Calculated properties

* Mn3Ti5O16 in #8: r2SCAN+U net magnetization 0.0 μB per atom
* Eu2NbVO6 in #14: r2SCAN+U net magnetization 0.0 μB per atom
* La2Am in #166: r2SCAN net magnetization 2.5 μB per atom
* Ba3CuIn in #12: r2SCAN net magnetization 0.0 μB per atom
* La3YSn2 in #72: r2SCAN net magnetization 0.6 μB per atom
* Ac3PuO7 in #63: r2SCAN+U net magnetization 0.3 μB per atom
* CoPd4Zn5 in #123: r2SCAN net magnetization 0.0 μB per atom
* Cr2Se3 in P-1: r2SCAN net magnetization 1.2 μB per atom
* Sc2ZrPd in #123: r2SCAN net magnetization 0.0 μB per atom
* Ca2Co12As7 in #174: r2SCAN net magnetization 0.4 μB per atom
* Rb2YPuO6 in Fm-3m: r2SCAN net magnetization 0.0 μB per atom
* Sc5Al in #8: r2SCAN net magnetization 0.3 μB per atom
* Ti6Rh5Ge in #71: r2SCAN net magnetization 0.0 μB per atom
* La5In2Sb in I4/mcm: r2SCAN net magnetization 0.1 μB per atom
* ScMn2SiC in #63: r2SCAN net magnetization 0.7 μB per atom
* CsLiNpTe3 in Cmcm: r2SCAN+rVV10 net magnetization 0.0 μB per atom
* KPuSe4 in P4/nbm: r2SCAN+rVV10 net magnetization 0.0 μB per atom
* Ni2CuAgN in P4/mmm: r2SCAN net magnetization 0.1 μB per atom
* Ni3RuPt in #2: r2SCAN net magnetization 0.7 μB per atom
* PtAlCrO6 in #102: r2SCAN net magnetization 0.1 μB per atom
* Rb2MnGeCl6 in #225: r2SCAN+U+rVV10 net magnetization 0.0 μB per atom
* Tl5CoCl8 in #119: r2SCAN+U+rVV10 net magnetization 0.0 μB per atom
* HfMn6Al6 in #44: r2SCAN net magnetization 0.0 μB per atom
* CaCuMg6O8 in P4/mmm: r2SCAN net magnetization 0.1 μB per atom
* C4H10CuN12 in #14: r2SCAN+rVV10 net magnetization 0.0 μB per atom
* VCrMn in P4mm: r2SCAN net magnetization 0.1 μB per atom
* La3AlVS7 in P63: r2SCAN net magnetization 0.0 μB per atom
* VGa2Al8 in #12: r2SCAN net magnetization 0.0 μB per atom
* CuNiAlF6 in #163: r2SCAN+U net magnetization 0.0 μB per atom
* Sr4CuRh2O9 in #5: r2SCAN+U net magnetization 0.2 μB per atom
* Sr2MnTe3 in Pnma: r2SCAN+rVV10 net magnetization 0.0 μB per atom
* Sr2La4Mg2RuO12 in #129: r2SCAN net magnetization 0.1 μB per atom